Calculated properties

Within MACE-MPA-0 (machine-learned potential), SnGe3Se2Te2 in C2/m, no. 12 (remark: without LO-TO splitting) is found to have a maximum zone-center phonon frequency (no LO-TO splitting) of 160 cm-1.
Within PET-OMAD-S (machine-learned potential), a 2D form of tantalum(IV) oxide (TaO2) (remark: without LO-TO splitting) is found to have a maximum zone-center phonon frequency (no LO-TO splitting) of 574 cm-1.